First-principles data

the gas-phase reaction ZrH₂⁻ → ZrH + H⁻ was studied in ωB97M-V//ωB97X-D3(BJ) (remark: not checked against measurements; a ground state's spin is unsure), where its D(0 K) equals 2.99 eV.